DFT results

CrRu5Si4 in P4/mmm, #123 was studied in HSE06 (remark: not the ground state; doubtful), where its spin polarization P close to the Fermi level equals 25.66 %.
USb2 in Pnma, #62 was studied in HSE06 (remark: doubtful: differences from other cells or methods may come from unequal k-meshes, smearings or other settings), where its spin polarization P close to the Fermi level equals 48.81 %.